r2SCAN+rVV10 predicts that the etch step (*O)3Si(OH) + SF4(g) → (*O)3SiF + SF3(OH)(g) (SF4 replacing OH) on a-SiO₂, surface OH number density = 4.1 per nm² (Si site with initial Si–O bond lengths of 1.59, 1.61, 1.64 and 1.65 Å, cell area 1.45 nm²) (remark: one patch of a glass that a learned potential made; one site of one small amorphous model; the surface is metastable, as it has a lower form) has a Bader charge of the reacting Si atom at the transition state of 3.34 e, a Bader charge of the reacting O atom at the transition state of -1.32 e, a Bader charge of the reacting S atom at the transition state of 2.68 e and a Bader charge of the reacting F atom at the transition state of -0.80 e.
vdW-DF2 predicts that Ir(111) with adsorbed ZrCl₄ and no other surface species or termination layer (molecular adsorption, coverage 0.98 nm⁻²) (remark: the same calculation in r2SCAN+rVV10 missed its lab check) has an adsorption energy (negative if bound) of -0.98 eV.
r2SCAN+rVV10 predicts that t-phase HfO₂ (P42/nmc) with 6.25% Nd (cation-site basis) and 1.56% compensating O vacancies (O-site basis) (lattice-matched to the polar phase's (001) plane under -2% biaxial strain, own minimum-energy orientation, cation disorder from a single Hf₃₀Nd₂O₆₃ SQS) (remark: the tetragonal cell is distorted, and is tetragonal only on average) has a density of 10.521 g/cm³ and an effective polar phonon frequency of 238 cm-1.
PBE0-D3(BJ) predicts that the gas-phase reaction S(NEt2)2 → S(NHEt)(NEt2) + C2H4 has a magnitude of the transition state's imaginary frequency of 900 cm-1, a C-H distance in the transition state (breaking bond) of 1.766 Å, a N-C distance in the transition state (breaking bond) of 1.561 Å and a N-H distance in the transition state (forming bond) of 1.129 Å.
ωB97X-D3(BJ) predicts that the gas-phase reaction Al(CH3)3 + Si(OH)2(OSiH3)2 → Al(OSi(OH)(OSiH3)2)(CH3)2 + CH4 (second reactant: a molecular model of a geminal silanol; surface modeled: silica) has a H-C distance (new bond in the second product) of 1.10 Å and a H-C Mayer bond order (new bond in the second product) of 1.00.
DFT (PBEsol) predicts that Y/F co-substituted polar orthorhombic HfO₂, Y at 12.5% of the cation sublattice and F at 6.25% of the anion sublattice (fully relaxed, one Hf₂₈Y₄O₆₀F₄ special quasirandom structure (SQS), single-domain, x_1 along the long axis and x_3 along P, with P referenced to fluorite) (remark: not checked against measurements) has an elastic constant C44 of 82 GPa, an elastic constant C55 of 84 GPa and an elastic constant C66 of 117 GPa.
r2SCAN + T-matrix and Boltzmann transport predicts that B substituting for In (B_{In}) in rhombohedral zinc indium gallium oxide ZnInGaO₄ [R3m, #160] (ordered model, charge state 0, off-center B after relaxation, akin to a vacancy–interstitial complex, defect density 1e20 cm^-3, orientational average) (remark: this method missed its lab check; the real, disordered material conducts heat much less well) has a lattice thermal conductivity at 200 K of 26.2 W/(m K), a lattice thermal conductivity at 400 K of 13.1 W/(m K) and a lattice thermal conductivity at 600 K of 8.95 W/(m K).
B3LYP-D4/C-PCM with no outer waters gives [Fe(H₂PO₂)(H₂O)₅]2+ (solvent: water) (octahedral, sextet, ligand bound by 1 O; ligand, in any protonation state: hypophosphite) a bond length from Fe to the ligand's O of 1.883 Å, a shortest bond length from Fe to water of 2.053 Å and a longest bond length from Fe to water of 2.095 Å.
r2SCAN+rVV10 gives a surface O atom (bonded to 2 Hf; 0.4 Å below the surface's top heavy atom; one of 2 alike) of bare a-HfO₂ surface (remark: one small patch, and a learned potential made the glass) a shortest bond length O-Hf of 1.94 Å and a longest bond length O-Hf of 1.99 Å.
transition-state theory on r2SCAN+rVV10 gives the reaction O-[C5H13O2Si]* + Hf(NMe2)4 → O-Hf(NMe2)3* + [C5H13O2Si]NMe2* (Hf(NMe2)4 = tetrakis(dimethylamido)hafnium) at a full inhibitor layer of trimethoxy(propyl)silane (bound by Si(nPr)(OMe)3 + H* → SiC5H13O2* + CH4O; 2.3 per nm²), less one molecule per cell, on hydroxylated (1̄11) surface of monoclinic ZrO₂, with 4.5 bridging OH groups per nm² (1.33 nm² supercell, gas pressure 10 Pa) (remark: not checked against measurements; from a constrained structure, not a true saddle; the true top may be higher; with estimated vibrations) a log10 of the prefactor of the reaction from the adsorbed state in s⁻¹ (250 °C) of 13.1 and a log10 of the rate constant of the reaction from the adsorbed state in s⁻¹ (250 °C) of -13.7.
rev-vdW-DF2 predicts that N₂H₄/Ru(101̄1) (remark: this method missed its lab check on binding energies) has a harmonic free energy of adsorption at 10 Pa (200 °C) of -0.54 eV, a harmonic free energy of adsorption at 10 Pa (300 °C) of -0.28 eV and a harmonic free energy of adsorption at 10 Pa (400 °C) of -0.02 eV.
LAK on r2SCAN geometries predicts that an O atom (bonded to 1 In, 1 Ga and 1 Zn; 3.06 Å from the defect) at interstitial H (charge -1; as H on metal; nearest metals In at 1.9 Å, Ga at 2.0 Å, Ga at 2.1 Å, Ga at 2.8 Å and Zn at 3.4 Å) in amorphous indium gallium zinc oxide with an atomic ratio of In:Ga:Zn = 4:2:3 (remark: such values missed their lab check; a learned potential made the glass; usually not the lowest form at this charge) has a quadrupole coupling C_Q of ¹⁷O of 4.55 MHz.
HSE06 hybrid DFT gives Sb substituting for Hf (Sb_{Hf}) in monoclinic hafnium zirconium oxide HfZrO₄ [Pc, #7] (polar orthorhombic phase, Hf and Zr in alternate (001) planes, charge -2, spin 1/2, about C1 symmetry, nucleus: Zr with 7 O at 2.13 to 2.35 Å, with the most spin) (remark: not checked against measurements; this charge is never the stable one; a lower, rearranged state exists; the sign means little, as η is near 1) a quadrupole coupling eQVzz/h of ⁹¹Zr of -24.6 MHz and a field-gradient asymmetry η of 0.91.
rev-vdW-DF2 gives the CH₂CH₂I + O → CH₂ICH + OH reaction with all species adsorbed on Mo(110) (remark: this method missed its lab check; only an estimate, as no saddle converged; a reactant or product has no intact minimum) an activation barrier from the separately adsorbed reactants of 0.58 eV.
transition-state theory on optB88-vdW//r2SCAN+rVV10 gives TiCl4 adsorbed on clean (110) facet of W (1.13 nm² supercell, gas pressure 10 Pa) (remark: not checked against measurements) a log10 of the equilibrium fractional coverage by the intact molecule, ignoring reactions (250 °C) of 0.0.
PBEsol on r2SCAN+rVV10 geometries predicts that RP-structured Sr₅Ti₄O₁₃ ((001) film at -1% biaxial strain, space group Ccce, the ideal Ruddlesden-Popper cell's axes a ≤ b) (remark: not checked against measurements) has a mean Born effective charge of O along a of -3.19 e, a mean Born effective charge of O along b of -3.19 e and a mean Born effective charge of O along c of -2.95 e.
r2SCAN meta-GGA gives S substituting for Si at the Σ9 (221)[1-10] symmetric tilt grain boundary in fluorite CoSi2 (substitutional at a Si site 2.7 Å from the GB plane, one solute per 1.27 nm²) (remark: not checked against measurements) a segregation energy from a substitutional site in bulk CoSi2 (negative if bound) of 0.09 eV.
RPBE//rev-vdW-DF2 gives SiC/Rh(211) (remark: the same calculation in rev-vdW-DF2 missed its lab check) a formation energy (against CH4(g), SiH4(g) and H2(g)) of 0.23 eV.
HSE06 hybrid DFT gives a F interstitial defect (Fᵢ) in alpha-Ge (ground-state configuration in each charge state) (remark: a charge isn't stable at this strain) a change in formation energy at -2% biaxial strain in the (001) plane in the most favourable orientation (charge +1, Fermi level at the valence band top) of 314 meV.
scalar-relativistic Hartree-Fock predicts that a neutral Ge atom interacting with a neutral Rb atom in vacuum (lowest electronic state found, head-on collision, vs. center-of-mass energy) (remark: not checked against measurements) has a distance of closest approach (at 1000 eV) of 0.613 Å and a distance of closest approach (at 3000 eV) of 0.4271 Å.
r2SCAN meta-GGA predicts that N on O's site in a stack of amorphous HfO2 and amorphous SiO2 between TiN(001) electrodes with 1.7 more O per nm² (2.0 Å from the electrode's outer plane at interface 1 (with the amorphous HfO₂), at a site bonded to 2 Hf + 1 Ti, 8.6×10¹³ per cm²) (remark: one site in one model) has a number of Bader electrons that the electrode gains from the defect of -0.34, a length of the N atom's shortest bond, to Ti of 1.89 Å and a Bader charge of the N atom of -1.58 e.
LAK on r2SCAN geometries predicts that an In atom (bonded to 5 O; 2.61 Å from the defect) at an O vacancy holding one H (charge +1; as H on metal; the missing O was bonded to 1 In, 2 Ga and 1 Zn; nearest metals Ga at 1.8 Å, Zn at 2.0 Å, Ga at 2.3 Å, In at 2.6 Å and In at 3.3 Å) in amorphous indium gallium zinc oxide with an atomic ratio of In:Ga:Zn = 2:1:3 (remark: such values missed their lab check, which had only other elements; a learned potential made the glass) has a quadrupole coupling C_Q of ¹¹⁵In of 252 MHz.
CCSD(T)//ωB97X-D3(BJ) gives gaseous BMe(OH)2 (name: dihydroxy(methyl)borane) (remark: not checked against measurements) a vertical ionization energy of 12.11 eV and an adiabatic ionization energy of 10.61 eV.
ωB97M-V//ωB97X-D3(BJ) gives gaseous Mo(O)H2⁻ (doublet, anion of: dihydridooxomolybdenum) (remark: a ground state's spin is unsure) an electronic energy of the quartet relative to the doublet of 0.02 eV.